First-principles data

According to PBEsol, Co2NiRu5 (I4/mmm) has an enthalpy of mixing ΔH_mix from the P4/mmm end members CoNi3 and CoRu3 of 42.78 meV per atom, a Poisson's ratio (Hill) of 0.274, an isotropic aggregate V_P of 6.681 km/s, a transverse acoustic velocity v_T in polycrystalline form of 3.730 km/s and a θ_D from the mean sound velocity of 536.7 K.